Computed values

- Y$_{8}$GeP$_{3}$Te$_{3}$ in R$\bar{3}$m, no. 166: r2SCAN+rVV10 formation energy -1.6 eV per atom
- TlCuTcBr$_{6}$ in P312, no. 149: r2SCAN+rVV10 shifted to the HSE06 gap refractive index at long wavelengths 2.58, electronic permittivity 6.63, refractive index at 589 nm 2.53, birefringence at long wavelengths 0.244, birefringence at 589 nm 0.225, onset of direct absorption at 1 per μm 1.21 eV
- Ga2AlVO6 in C2/c: r2SCAN+U largest spin moment within a sphere 1.49 μB
- Ce$_{2}$U$_{3}$O$_{10}$ in P$\bar{1}$, no. 2: r2SCAN+U resistivity times mean free path along worst axis 680 ×10⁻¹⁶ Ω m², spin polarisation of current 100 %